Simulation summary

Calculations on Si: silicon with 1 Ni, 1 P and 2 H added, and 2 Si removed, structure ef130d with PBEsol yield an E<sub>rel</sub> (start = 0) of -0.35 eV.